formula	symmetry	theory	remark	total magnetic moment per atom [Bohr magnetons per atom]
ZrPtGe	F-43m, cubic	r2SCAN meta-GGA	-	0.00
BaHoNi2O5	P4/mmm, tetragonal	r2SCAN meta-GGA	4f moments left out	0.00
ScAlC	Cmcm, orthorhombic	r2SCAN meta-GGA	-	0.00
Th2NiC2	I4/mmm	r2SCAN meta-GGA	-	0.00
Lu2PBr	R-3m, rhombohedral	r2SCAN meta-GGA	-	0.00
AgGe2SbTe4	P4/mmm	r2SCAN+rVV10	-	0.00
YIr2Si2	I4/mmm, tetragonal	DFT (PBEsol)	-	0.00
Zr2N2Po	P63/mmc	r2SCAN+rVV10	-	0.00
TlPaO4	P4/nbm	r2SCAN meta-GGA	-	0.00
BaPbSn	P3m1, trigonal	r2SCAN meta-GGA	-	0.00
ReOs3Si3P	R3, rhombohedral	r2SCAN meta-GGA	-	0.00
CdSeO4	Pmn21	r2SCAN+rVV10	-	0.00
La2AlSi3	Imm2, orthorhombic	r2SCAN+rVV10	-	0.00
BaYSi4	P6/mmm	DFT (PBE)	-	0.00
K2LiInAs2	Cmce, orthorhombic	r2SCAN meta-GGA	-	0.00
Li2Tm3PS4	P3m1, trigonal	r2SCAN meta-GGA	4f moments left out	0.00
K4ZnP2	R-3m, rhombohedral	r2SCAN+rVV10	-	0.00
LiBeP	R-3m	r2SCAN+rVV10	-	0.00
HfAlGe	Cmcm, orthorhombic	r2SCAN meta-GGA	-	0.00
SrPd2H2	I-4m2, tetragonal	DFT (PBEsol)	-	0.00
ordered NaGa0.5Al0.5SiO4	P2_1, monoclinic	r2SCAN meta-GGA	-	0.00
wurtzite LaN	-	r2SCAN meta-GGA	-	0.00
CuNi4O5	I4/m, tetragonal	r2SCAN meta-GGA	-	0.00
Cu3PaS4	P-43m, cubic	r2SCAN meta-GGA	-	0.00
TlCoO2	P2_1/m, monoclinic	r2SCAN+U	-	0.00
LuYO2Te	P-3m1, trigonal	r2SCAN meta-GGA	-	0.00
NaZr2N3	P-3m1, trigonal	r2SCAN meta-GGA	-	0.00
Mo2S3	P21/m	r2SCAN+rVV10	the magnetic order is undecided	0.03
LiSi2P5	C2/m, monoclinic	r2SCAN+rVV10	-	0.00
Sr2Zn2Br	P6_3/mmc, hexagonal	DFT (PBEsol)	-	0.00
Hg2Ta2O7	C2/c, monoclinic	r2SCAN meta-GGA	-	0.00
KIO3	P2_12_12_1, orthorhombic	r2SCAN meta-GGA	-	0.00